First-principles data

Compound, Case, Theory, Remark, Result
bilayer of GaSe-type Ga2SSe (Se-Ga-Ga-S from the bottom) on GaS sliding from AbbA BccB to AbbA CaaC stacking, "bottom-up stacking notation, uppercase anions, strained into a commensurate 1×1 cell", LDA, not checked against measurements, "a 3.574 Å; Δ(V_vac,top − V_vac,bottom) 50.0 mV; magnitude of ΔP_2D/2 on switching (out-of-plane dipole per unit area) 0.221 pC/m; sliding barrier (out of AbbA CaaC stacking) 14.42 meV per unit cell; sliding barrier per area (out of AbbA CaaC stacking) 1.303 meV/Å²; sliding barrier (out of AbbA BccB stacking) 10.95 meV per unit cell"
a 6-layer stack of WSe2 in AbA BcB CaC BcB AbA BcB stacking, "sites lettered from the bottom, anions in capitals", r²SCAN+rVV10, -, "in-plane lattice parameter a constrained to the monolayer value 3.303 Å; potential step ΔV (upper minus lower vacuum) -49.1 mV; 2D polarization Pz (+z upward, normal to the layers) -0.435 pC/m"
AP-stacked MgCl2-on-GaS bilayer upon sliding from AbbA BaC to AbbA CbA stacking, "bottom-up stacking notation, uppercase anions, strained into a commensurate 1×1 cell", LDA, not checked against measurements, "a 3.541 Å; Δ(V_vac,top − V_vac,bottom) 30.6 mV; magnitude of ΔP_2D/2 on switching (out-of-plane dipole per unit area) 0.135 pC/m; interlayer slip barrier from AbbA BaC stacking 10.49 meV per unit cell; sliding barrier per area (out of AbbA BaC stacking) 0.966 meV/Å²; ΔE_slide from AbbA CbA stacking 9.04 meV per unit cell"
a parallel bilayer of Bi2Se3 sliding from AbCaB CaBcA to AbCaB AbCaB stacking, "sites lettered from the bottom, anions in capitals", r²SCAN+rVV10, -, in-plane lattice parameter a constrained to the monolayer value 4.127 Å